First-principles data

formula; space group; system; method; remark; result
IrSbTe; P213; (001) surface, 12.8 Å film; PBEsol; -; ionization potential 4.85 eV
monoclinic Fe4ZnGa; C2/m; (010) surface, 4.0 Å film; optB88-vdW; doubtful: it includes the strain energy of another functional's geometry; γ_surf 2.34 J/m²